{"compound": "MgZn2O3", "space_group": "Immm", "method": "SevenNet-l3i5 (machine-learned potential)", "total energy with respect to the Imm2 structure [meV/atom]": 61.48}
{"compound": "Cu2GeSe3 (copper germanium selenide)", "space_group": "No. 36", "method": "LDA", "remark": "doubtful: it includes the strain energy of another functional's geometry", "total energy with respect to the Imm2 structure [meV/atom]": 16.03}